Crystal  Space group  Functional  Theoretical electronic band gap [eV]
ordered TaAs₀.₄P₀.₆  P6̄m2  LDA  0.00